Calculated properties

Compound  Space group  Theory  CBM effective mass [m0]
Mg2Sc2N2SO  I4/mmm, #139  OFR2  0.29